Calculations on ordered Cd₀.₂₅Zn₀.₇₅O (Cm, #8) with WC (remark: doubtful: it includes the strain energy of another functional's geometry) yield a formation energy of -1.32 eV per atom. Calculations on Al₄As₂S₃ (P6̄m2, #187) with PET-OMAD-S (machine-learned potential) yield a formation energy of -0.50 eV per atom.